Q: What does HSE06 give for NaScS₂ [R3m]?
A: The calculated minimum direct energy gap is 3.689 eV.

Q: What does LDA give for NbVPd₈ [Cmmm]?
A: The average DOS within approximately ±0.2 eV of the Fermi level is 1.115 states/eV per atom.

Q: What does HSE06+D3 give for Zr₃SeS₅ [R3] (+1% biaxial strain in (0001), no Poisson relaxation) (remark: without LO-TO splitting)?
A: The highest optical phonon frequency at Γ is 327 cm⁻¹.

Task: estimate the PET-MAD-S 1.6 (machine-learned potential) result for Hf2MoCu [P4/mmm].
Answer: Hill-averaged shear modulus GH 50.44 GPa, Young's modulus (Voigt–Reuss–Hill average) 133.4 GPa, elastic tensor component C11 192.4 GPa, elastic tensor component C12 118.1 GPa, elastic tensor component C13 82.36 GPa and elastic tensor component C33 184.0 GPa

Task: estimate the MACE-MPA-0 (machine-learned potential) result for Cs₆OTeS [P3m1].
Answer: formation enthalpy -0.99 eV atom⁻¹

Task: estimate the r2SCAN result for SrLaAg₂Sb₂ [P3̄m1].
Answer: average volume per atom 27.9 Å^3/atom

Task: estimate the PBEsol result for MgZnHfTiN₄ [P2/m].
Answer: bulk modulus B0 208 GPa

Q: What does HSE06 give for Al₄AsSbBi₂ [P2/m] (at 1.5 GPa)?
A: The average DOS within approximately ±0.2 eV of the Fermi level is 0.367 states/eV per atom.